## NiPdGaAl (space group F-43m)
r2SCAN results
computed band gap: 0.0 eV

## Cs2Rb3TlBr6 (space group C2/m)
r2SCAN+rVV10 results
computed least direct gap with spin-orbit coupling: 3.93 eV

## EuYSi2O7 (space group C2)
r2SCAN results
energy above hull: 10 meV/atom
cohesive energy: 6.56 eV/atom
density: 4.64 g/cm³

## C16H18Cu3N2O18P4 (space group P-1)
r2SCAN+rVV10 results
elastic constant (C24): -7.6 GPa
elastic constant (C25): -8.8 GPa
elastic constant (C26): 33.7 GPa
elastic constant (C34): 5.8 GPa
elastic constant (C35): -20.3 GPa
elastic constant (C36): 3.3 GPa

## Mn2Pd8Al (space group C2/m)
r2SCAN results
bulk modulus: 164 GPa

## CeMg2Si2 (space group P4/mmm)
r2SCAN results
log moment slope with log volume: 1.11
hydrostatic bulk modulus: 67.1 GPa

## Sc2Se3 (space group C2/m)
r2SCAN results
electron mass (at 33° from the normal to the bc plane): 0.38 m_e
electron mass (along b): 0.41 m_e
electron mass (at 33° from c): 0.74 m_e

## Eu(SH)I (space group P63mc)
r2SCAN+rVV10 results
energy of formation: -1.4 eV/atom

## Ag2Sn3Se6 (space group C2/m)
r2SCAN results
states at the Fermi level per eV per atom of its element (Ag 4d): 0.049
states at the Fermi level per eV per atom of its element (Sn 5s): 0.26
states at the Fermi level per eV per atom of its element (Sn 5p): 0.046
states at the Fermi level per eV per atom of its element (Se 4p): 0.26

## C28H22CuF12N8OP2 (space group C2)
r2SCAN+rVV10 results
site moments (Cu): 0.63 μB

## YZrRu6B4 (space group Pmmm)
r2SCAN results
hydrostatic bulk modulus: 250 GPa

## PbNiIO6 (space group P312)
r2SCAN results
hole mass (in the ab plane): 1.9 m_e
hole mass (along c): 1.4 m_e

## Nb2Ge (space group I4/mcm)
r2SCAN results
resistivity times mean free path along worst axis: 19.7 ×10⁻¹⁶ Ω m²

## PtZnSn (space group F-43m)
r2SCAN results
states at the Fermi level: 0.36 per eV per atom

## Cu2ZnO4 (space group R3m)
r2SCAN results
states at the Fermi level: 0.43 per eV per atom

## NiCr5O9 (space group P-3)
r2SCAN+U results
mean Bader charge (Ni): 1.37 e
mean Bader charge (Cr): 1.90 e
mean Bader charge (O): -1.21 e

## AgMg2AlTe4 (space group I-42m)
r2SCAN+rVV10 results
electrons per atom (filled shells, Ag 4d): 9.9
band centre from the valence band top (filled shells, Ag 4d): -3.21 eV
electrons per atom (filled shells, Al 3p): 1.8
electrons per atom (filled shells, Te 5s): 1.8
band centre from the valence band top (filled shells, Te 5s): -10.62 eV
electrons per atom (filled shells, Te 5p): 4.9

## ErSbO4 (space group P21/c)
r2SCAN results
hole mass (along b): 4.3 m_e
hole mass (at 15° from [101]): 4.4 m_e
hole mass (at 16° from [10−1]): 8.0 m_e

## C6H26As2Mn3N8S6 (space group P-1)
r2SCAN+rVV10 results
electron mass (at 22° from the normal to the bc plane): 1.1 m_e
electron mass (at 14° from b): 2.4 m_e
electron mass (at 2° from the normal to the ab plane): 5.5 m_e

## KMnHP3O10 (space group C2/c)
HSE06 results
sizes of the largest moments within atomic spheres (Mn): 3.35 μB

## NbPd12Cu3 (space group P4/mmm)
r2SCAN results
volume: 14 Å³/atom

## YPSe3S (space group P-1)
r2SCAN+rVV10 results
elastic constant (C11): 67.0 GPa
elastic constant (C12): 11.9 GPa
elastic constant (C13): 13.6 GPa
elastic constant (C22): 59.5 GPa
elastic constant (C23): 8.2 GPa
elastic constant (C33): 23.5 GPa

## C13H14Co (space group Pc)
r2SCAN+rVV10 results
volume: 8 Å³/atom

## Ag3ZnIn2 (space group C2/c)
r2SCAN results
elastic constant (C44): 27.5 GPa
elastic constant (C55): 31.7 GPa
elastic constant (C66): 11.9 GPa
elastic constant (C15): 3.8 GPa
elastic constant (C25): -1.4 GPa
elastic constant (C35): 2.5 GPa